Simulation summary

WCoGe (P-62m, #189)
functional: BLYP
total magnetic moment per atom: 0.3 μ_B/atom

TiTa2W2Cr (C2/m), +3.6% uniaxial strain along [100], other dimensions held
functional: r²SCAN+rVV10
density of states within about 0.2 eV of the Fermi energy: 0.402 states/eV per atom

TaNbP2 (P-6m2)
functional: PET-OMat-S (machine-learned potential)
remark: doubtful: it relaxed to a cell whose proportions differ from the given one's by over 8%
second-order elastic constant C44: 133.2 GPa

GaGe2SbS5, sheet
functional: DFT (PBEsol)
remark: doubtful
valence band maximum below the vacuum level: 5.6 eV

ordered MoSe1.5Te0.5 (P-3m1, #164)
functional: PBE+D3(BJ)
formation enthalpy: -0.6 eV per atom

ZrB2 (P6/mmm, #191), in the unit cell of TaB2
functional: r2SCAN meta-GGA
density of states within about 0.2 eV of the Fermi energy: 0.096 states/eV per atom

Ti3AlN (Pm-3m, #221), uniaxially strained by +2% along [110]
functional: DFT-LDA
remark: without LO-TO splitting
highest-frequency Γ mode without LO–TO splitting: 703 cm-1

Sc2In3AlN6 (Pm, #6), uniaxially strained by -2% along [100]
functional: HSE06 hybrid DFT
theoretical minimum direct band gap: 2.915 eV